When HfSi2C3 in Imm2 is calculated with DFT (PBEsol), the volume per atom is 11.9 Å^3/atom.
When Hf4Ta4TeSe3 in I4mm is calculated with r2SCAN+D3(BJ), the volume per atom is 20.7 Å^3/atom.